yttrium(101̄0)–single-layer gallium(II) sulfide interface by r2SCAN+rVV10 with HSE06 band edges (remark: the sheet didn't stay whole; this method failed a lab check: a barrier's change between two contacts, against spectra) → electron barrier 1.811 eV, hole barrier 1.463 eV
Ccce AuSn4(010) on Fm-3m LaP(100) by r2SCAN+rVV10 with HSE06 band edges (remark: this method failed a lab check: a barrier's change between two metals on one substrate) → electron barrier -0.37 eV, hole barrier 0.45 eV
Cr on N-terminated diamond(001) by r2SCAN with HSE06 band edges (remark: this method failed its lab check) → electron barrier 3.51 eV, hole barrier 1.79 eV
Pt₃Sn(111) on barium oxide (001) by r2SCAN+rVV10 with HSE06 band edges → electron barrier 2.16 eV
Ti2N on H-terminated diamond(111) by r2SCAN with HSE06 band edges (remark: this method failed its lab check) → electron barrier 4.77 eV, hole barrier 0.53 eV
Pa3̄ palladium diantimonide (111)/R3̄c iron borate (0001) by r2SCAN+rVV10 with HSE06 band edges (remark: this method failed a lab check: a barrier's change between two metals on one substrate) → electron barrier 0.99 eV, hole barrier 2.75 eV
Fm3̄m lutetium monosulfide (100)/Pm3̄m strontium titanate (100) by r2SCAN+rVV10 with HSE06 band edges (remark: this method failed a lab check: a barrier's change between two metals on one substrate) → electron barrier 0.03 eV, hole barrier 3.30 eV
a-Sc₀.₈Ca₀.₂O₁.₄/In₂AsP heterojunction by r2SCAN with hybrid band edges (remark: a learned potential made the glass; this method failed its lab check) → electron barrier 2.957 eV, hole barrier 2.17 eV
monolayer WSi2N4 on Os(10-10) by r2SCAN+rVV10 with HSE06 band edges (remark: this method failed a lab check: a barrier's change between two contacts, against spectra) → electron barrier 1.132 eV, hole barrier 1.562 eV
P3̄m1 tantalum hemicarbide (011̄1)/F4̄3m ScNiSb(110) by r2SCAN+rVV10 with HSE06 band edges (remark: this method failed a lab check: a barrier's change between two metals on one substrate) → electron barrier 0.30 eV, hole barrier 0.06 eV
Pm3̄m scandium trialuminide (110)/Fm3̄m calcium oxide (100) by r2SCAN+rVV10 with HSE06 band edges (remark: this method failed a lab check: a barrier's change between two metals on one substrate) → electron barrier 1.40 eV, hole barrier 3.91 eV
iron(110) on diamond-type carbon(111) by r2SCAN+rVV10 with HSE06 band edges → electron barrier 3.87 eV